DFT results

diamond cubic Si in Fd-3m, Co on Si's site, charge 0, spin 1/2, about C3v symmetry, nucleus: Si with 1 Co at 2.31 Å and 3 Si at 2.35 Å, 2.31 Å from the atom with the most spin by r²SCAN on HSE06 geometries (remark: not fully relaxed; may be spin-contaminated; the isotropic part lacks core polarization) → ²⁹Si Fermi contact term -59.4 MHz, ²⁹Si anisotropic HFCC A_aniso (A∥ = A_iso + 2A_aniso) -13.7 MHz